Formula & Symmetry & System & Theory & Result & experiment \\
\hline
orthorhombic Cd$_{4}$SSe$_{3}$ & Pmn2$_{1}$ & - & HSE06+D3 & computed band gap 1.78 eV & - \\
Sc2TiTa2S & P4/nmm & - & GGA-PBEsol & net magnetic moment 0.00 μB/atom & - \\
rhombohedral CsSc$_{2}$Te$_{4}$Y & R-3m & - & r²SCAN & bulk modulus 41 GPa & - \\
orthorhombic B$_{4}$HK$_{2}$N$_{5}$ & Pnma & - & r²SCAN & net magnetic moment 0.00 μB/atom & - \\
orthorhombic Ag$_{2}$Sb$_{2}$Y$_{5}$ & Cmce & (100) slab & r2SCAN+rVV10 & surface energy 0.89 J/m2 & - \\
Sr2PdHO2 & Immm & - & r2SCAN+rVV10 & density 6.03 g/cm³; energy above competing phases 105 meV/atom; cohesive energy 4.69 eV/atom; states at Fermi level 0.08 per eV per atom & - \\
RhZnSb & F-43m & - & r2SCAN+rVV10 & shear modulus 24 GPa; Young's modulus 69 GPa & - \\
Sb2Te3 & P21/m & - & r2SCAN+D4 & density 6.08 g/cm³; energy above competing phases -34 meV/atom & Sb2Te3 (R-3m): density 6.5 g/cm³ (300 K) \\
tetragonal Cl$_{15}$Li$_{31}$MnO$_{8}$S & P4mm & - & r²SCAN & formation energy -1.98 eV/atom & - \\
trigonal PdSi$_{9}$ & P-3m1 & - & r²SCAN & surface energy of the lowest termination of the easiest face 1.13 J/m²; work function of the lowest termination of the easiest face 4.10 eV; share of Pd in the easiest face as seen from above 73 % & - \\
monoclinic BeF$_{2}$ (beryllium difluoride) & Cm & (001) slab & r2SCAN+rVV10 & surface energy 0.34 J/m2 & - \\
Sc6Hf2WC8 & P-31m & compare: mixture & PBEsol against the same mixture relaxed again & energy in PBEsol above the mixture of its competing phases 46 meV per atom & - \\
HfNbO4 & I41md & - & r²SCAN & largest atomic moment 0.45 μB; magnetisation 0.00 T; lead of parallel spins over the best other order -10 meV per magnetic atom & - \\
C40 chromium disilicide & P6$_{2}$22 & hydrogen interstitial (H$_{i}$) & r²SCAN & binding energy of one added H atom -1.94 eV; volume that one added H atom takes up 4.2 Å³; change of the cell's net moment with one H atom added 1 μB & - \\
monoclinic Ba$_{24}$I$_{29}$KSb$_{6}$ & C2/m & (20-1) slab & r²SCAN & surface energy 0.15 J/m2 & - \\
Ti2Os3Ge & P-3m1 & - & r²SCAN & density 14.34 g/cm³; energy above competing phases -6 meV/atom; cohesive energy 6.84 eV/atom & - \\